With MACE-MPA-0 (machine-learned potential), we obtain for AlInO₃ (R3m, No. 160) (-2.25% biaxial strain in the (10-10) plane) an atomic volume of 11.0 A^3/atom.

In the lab, SiC (phase not stated) shows a formation enthalpy of -65.3 kJ/mol (298 K). Calculations on SiC (silicon carbide) (P3m1, No. 156) with rSCAN (remark: doubtful: it includes the strain energy of another functional's geometry) yield an E_form of -0.09 eV/atom.

Calculations on GeO₈SiSn₂ (I-4, No. 82) with SevenNet-l3i5+D3(BJ) (machine-learned potential) yield a bulk modulus B of 179 GPa.

Calculations on Ge₂PbSn (P-4m2, No. 115) with MACE-MPA-0 (machine-learned potential) yield a lowest optical-branch frequency at the BZ center (negative for an imaginary mode) of 37.75 cm-1.

With LDA, we obtain for Bi₂PbTe₄ (I-4m2, No. 119) (at 6 GPa) an atomic volume of 30.8 A^3/atom.

With GW (G0W0 from PBE), we obtain for BClN₂Sn (I-4m2, No. 119) a calculated lowest direct bandgap of 2.506 eV.

With PBE, we obtain for Au₁₄Ca₆Ge₇Ni (Pm, No. 6) an E_form of -0.50 eV/atom.

With r2SCAN, we obtain for NbN (Fm-3m) (on the lattice of ZrN) a density of states within about 0.2 eV of the Fermi energy of 0.568 states/eV per atom and a mean Fermi speed of 7.427 10⁵ m/s.

Calculations on Cd2SeTe (P-4m2) with r2SCAN yield an atomic volume of 32.0 A^3/atom.

With SevenNet-l3i5 (machine-learned potential), we obtain for AuLiS₂ (P-1, No. 2) (P-1 order with 64% unlike pairs) an E_form of -0.41 eV/atom.

With PBEsol, we obtain for AlIn (R-3m, No. 166) a lattice parameter along the a axis of 3.161 Å, a cell length c of 14.70 Å, a density ρ of 5.554 g/cc and a ⟨dNN⟩ of 3.054 Å.

Calculations on BiAlO3 (R-3c) with r2SCAN yield an atomic volume of 10.8 A^3/atom.